- Ru$_{2}$CaS$_{6}$ (P$\bar{3}$1m, no. 162): r2SCAN elastic constant C44 80.60 GPa, highest zone-centre vibration of the computed cell 401.8 cm⁻¹, Poisson's ratio (Hill average) 0.246, longitudinal speed of sound in a polycrystal 6.500 km/s, transverse speed of sound in a polycrystal 3.772 km/s, elastic Debye temperature 473.1 K
- IrPdSrGe$_{2}$ (I$\bar{4}$m2, no. 119): PET-OMat-S (machine-learned potential) elastic constant C44 47.62 GPa, Poisson's ratio (Hill average) 0.349, longitudinal speed of sound in a polycrystal 3.406 km/s, transverse speed of sound in a polycrystal 1.640 km/s, elastic Debye temperature 202.2 K
- GaNiPdTi (F$\bar{4}$3m, no. 216): PBEsol elastic constant C44 72.22 GPa, Poisson's ratio (Hill average) 0.422
- Zn$_{3}$Hg$_{4}$Se$_{2}$Te$_{5}$ (R3m, no. 160): Stillinger-Weber (force field) elastic constant C44 16.71 GPa, Poisson's ratio (Hill average) 0.340, longitudinal speed of sound in a polycrystal 3.179 km/s, transverse speed of sound in a polycrystal 1.565 km/s, elastic Debye temperature 169.1 K
- AlInTiHf (P4mm, no. 99): PET-OMat-S (machine-learned potential) elastic constant C44 74.04 GPa, Poisson's ratio (Hill average) 0.270, longitudinal speed of sound in a polycrystal 4.613 km/s, transverse speed of sound in a polycrystal 2.590 km/s, elastic Debye temperature 321.5 K
- Pd2AgSn (Fm-3m): PBEsol elastic constant C44 72.43 GPa, Poisson's ratio (Hill average) 0.425
- AgScSeTe (R$\bar{3}$m, no. 166): PET-OMat-S (machine-learned potential) elastic constant C44 26.80 GPa, Poisson's ratio (Hill average) 0.383, longitudinal speed of sound in a polycrystal 3.528 km/s, transverse speed of sound in a polycrystal 1.538 km/s, elastic Debye temperature 176.6 K
- SrBe2N2 (I4/mcm): PET-OMAD-S (machine-learned potential) elastic constant C44 44.01 GPa, Poisson's ratio (Hill average) 0.232, longitudinal speed of sound in a polycrystal 7.192 km/s, transverse speed of sound in a polycrystal 4.247 km/s, elastic Debye temperature 618.0 K